First-principles data

With MACE-MPA-0 (machine-learned potential), we obtain for MgSi4 [I4/m] a lowest optical phonon at the zone centre (negative if imaginary) of 80.67 cm⁻¹.